| Compound | Case | Theory | Remark | ⁶⁷Zn quadrupolar coupling constant C_Q [MHz] |
|---|---|---|---|---|
| reduced-density amorphous InGaZnO4 (ρ = 5.24 g cm⁻³) | Zn atom (bonded to 4 O; 2.76 Å from the defect) at an O vacancy (charge 0; the missing O was bonded to 3 In and 1 Zn; nearest metals In at 1.5 Å, In at 2.0 Å, Zn at 2.8 Å, In at 2.8 Å and In at 3.3 Å) | LAK on r²SCAN geometries | such values missed their lab check; a learned potential made the glass | 27.7 |